DFT results

- Cr1 In1 Ni6 in P4/mmm, #123: r²SCAN Wulff shape elongation 1, equilibrium crystal shape (ECS) flatness 1.16, surface energy weighted by Wulff facet area fractions 1.92 J/m^2, energy of formation of a 5 nm nanocrystal 0.173 eV atom⁻¹, sphericity Ψ of the equilibrium particle shape 0.93
- Sn3Te in P4/mmm: r2SCAN+rVV10 Wulff shape elongation 1.02, equilibrium crystal shape (ECS) flatness 1, surface energy weighted by Wulff facet area fractions 0.49 J/m^2, energy of formation of a 5 nm nanocrystal 0.041 eV atom⁻¹, sphericity Ψ of the equilibrium particle shape 0.93
- Ba2 La1 O3 in Immm, #71: r²SCAN Wulff shape elongation 1.07, equilibrium crystal shape (ECS) flatness 1.043, fraction of the Wulff shape covered by the predominant {hkl} family 31 %, surface energy weighted by Wulff facet area fractions 0.48 J/m^2, energy of formation of a 5 nm nanocrystal -2.789 eV atom⁻¹, sphericity Ψ of the equilibrium particle shape 0.90
- TbB in Cmcm: r2SCAN+D4 Wulff shape elongation 1.04, equilibrium crystal shape (ECS) flatness 1.76, fraction of the Wulff shape covered by the predominant {hkl} family 33 %, surface energy weighted by Wulff facet area fractions 1.31 J/m^2, energy of formation of a 5 nm nanocrystal -0.278 eV atom⁻¹, sphericity Ψ of the equilibrium particle shape 0.89
- Fe1 Hf1 P1 in Pnma, #62: r2SCAN+rVV10 Wulff shape elongation 1.05, equilibrium crystal shape (ECS) flatness 1.02, fraction of the Wulff shape covered by the predominant {hkl} family 35 %, surface energy weighted by Wulff facet area fractions 2.135 J/m^2, energy of formation of a 5 nm nanocrystal -0.746 eV atom⁻¹, sphericity Ψ of the equilibrium particle shape 0.93
- Ba4 Ir1 O6 in R-3c, #167: r²SCAN Wulff shape elongation 1.34, equilibrium crystal shape (ECS) flatness 1, fraction of the Wulff shape covered by the predominant {hkl} family 39 %, surface energy weighted by Wulff facet area fractions 0.78 J/m^2, energy of formation of a 5 nm nanocrystal -2.274 eV atom⁻¹, sphericity Ψ of the equilibrium particle shape 0.93
- Cu4 Li3 Si2 in P-3m1, #164: r²SCAN Wulff shape elongation 1, equilibrium crystal shape (ECS) flatness 1.55, fraction of the Wulff shape covered by the predominant {hkl} family 40 %, surface energy weighted by Wulff facet area fractions 0.90 J/m^2, energy of formation of a 5 nm nanocrystal -0.120 eV atom⁻¹, sphericity Ψ of the equilibrium particle shape 0.87